DFT results

Task: estimate the PBEsol result for TiGeO4 [No. 51] (2/2 superlattice).
Answer: mean electronic relative permittivity 5.318 and long-wavelength refractive index (mean over directions) 2.306

Task: estimate the PBEsol result for PtPdTe2Se2 [No. 6] (remark: doubtful: it includes the strain energy of another functional's geometry).
Answer: formation energy -0.35 eV/atom

Q: What does LDA give for InGaPSb [No. 156]?
A: The volume is 26.4 Å³/atom.

Q: What does PET-OMat-S+D3(BJ) (machine-learned potential) give for Ga2AsP [P-4m2] (2 + 2 superlattice)?
A: The bulk modulus is 73 GPa.

Q: What does MACE-MPA-0 (machine-learned potential) give for the magnesium phosphide Mg3P2 [No. 164]?
A: The formation energy is -0.62 eV/atom.
Experimentally, Mg3P2 (Ia-3) has a formation enthalpy of -464.6 kJ/mol (298 K, relative to white phosphorus).

Q: What does PET-OMat-S (machine-learned potential) give for the tantalum niobium nitride Ta2NbN3 [No. 189]?
A: The volume is 11.0 Å³/atom.

Q: What does PBE give for rock-salt CsCl?
A: The formation energy is -2.03 eV/atom.
In experiments on CsCl (Pm-3m), the formation enthalpy is -443.04 kJ/mol (298 K).

Q: What does r²SCAN+D3(BJ) give for AlInB2Sb4 [No. 115] (1/1 superlattice) (remark: doubtful: it includes the strain energy of another functional's geometry)?
A: The formation energy is 0.27 eV/atom.

Q: What does PBE+D3(BJ) give for a two-dimensional crystal of NiClBr?
A: The magnetic moment is 0.67 μB/atom.

Task: estimate the r2SCAN result for a two-dimensional crystal of molybdenum sulfide MoS2 (bilayer, 180° twist, S on top of S).
Answer: ionization potential 5.85 eV

Q: What does HSEsol give for a two-dimensional crystal of indium selenide InSe (bilayer, one layer rotated by 180°, Se at the hollow site)?
A: The theoretical smallest direct gap is 1.677 eV.

Task: estimate the BLYP result for the sodium silver chloride NaAgCl2 [No. 123] (1/1 superlattice).
Answer: mean electronic relative permittivity 3.563 and long-wavelength refractive index (mean over directions) 1.888

Task: estimate the PBE result for a two-dimensional crystal of tantalum selenide TaSe2.
Answer: theoretical band gap 0.00 eV

Task: estimate the PBE0@PBE result for YInOSe [No. 25].
Answer: theoretical band gap 1.31 eV

Task: estimate the PBE+D3(BJ) result for a two-dimensional crystal of hafnium selenide HfSe2 (180°-twisted bilayer with Se directly above non-interfacial Se) (remark: doubtful).
Answer: electron affinity 4.98 eV

Task: estimate the PBEsol result for MoWGe2Si2 [No. 99] (1/1 superlattice).
Answer: density of states within about 0.4 eV of the Fermi level 0.180 states/eV per atom

Task: estimate the LDA result for a two-dimensional crystal of tantalum sulfide TaS2.
Answer: work function 6.25 eV

Q: What does r2SCAN give for MgScAu6 intermetallic [No. 164] (2/2 superlattice)?
A: The density of states within about 0.4 eV of the Fermi level is 0.422 states/eV per atom.

Q: What does PBE+D3 give for a two-dimensional crystal of BiSbSTe2 (bilayer, 180° twist, Te on top of Te)?
A: The theoretical smallest direct gap is 0.878 eV.

Task: estimate the PBEsol result for the hafnium zirconium titanium germanide HfZrTi2Ge4 [No. 25] (1/1 superlattice).
Answer: mean distance from Hf to its 12 nearest neighbours 2.914 Å

Task: estimate the optB88-vdW result for HfSn3Se4S4 [No. 6] (4/4 superlattice).
Answer: volume 25.5 Å³/atom

Task: estimate the r2SCAN result for In2Ga2Sb3P [P-42m] (2 + 2 superlattice).
Answer: volume 29.5 Å³/atom

Task: estimate the PBEsol result for CsSnBrI2 perovskite [P4/mmm].
Answer: lattice constant a 6.180 Å, lattice constant c 5.752 Å, density 4.424 g/cm³, mean distance to the nearest neighbour 3.231 Å and mean distance from I to its 2 nearest neighbours 3.090 Å

Q: What does PBEsol give for ordered Ga0.5Al0.5Sb [No. 8]?
A: The volume is 29.0 Å³/atom.